Simulation summary

At the HSE06 level, a Cl–N defect pair (Cl(O)–N(O)) in baddeleyite (ZrO2) shows a binding energy (positive if they attract) (Fermi level at mid-gap) of 0.25 eV, a binding energy (positive if they attract) (Fermi level at the conduction band's bottom) of 0.04 eV and a binding energy (positive if they attract) (between neutral defects) of 3.58 eV.